Simulation summary

| formula | space group | functional | result |
|---|---|---|---|
| Sm2Ta2O7Cl2 | C2/m | hybrid DFT (HSE06) | high-frequency dielectric constant ε∞ 4.26; refraction index 2.07; refractive index anisotropy (Δn) 0.058; reflectance in the transparent region below the gap 0.121; clamped-ion polarisability 23.4 Å³ per formula unit |
| monoclinic WLaBa2O6 | C2/m, no. 12 | r2SCAN+U | first moment of the normalized barium partial phonon density of states 92 cm⁻¹; first moment of the normalized lanthanum partial phonon density of states 149 cm⁻¹; first moment of the normalized tungsten partial phonon density of states 179 cm⁻¹; first moment of the normalized oxygen partial phonon density of states 350 cm⁻¹ |